Formula & Symmetry & Functional & Volume [Å³/atom] \\
\hline
orthorhombic Cu1 F2 O2 P1 & Cmcm, no. 63 & r²SCAN+rVV10 & 14 \\
Li5(O2)F3 & P-1 & r²SCAN & 8 \\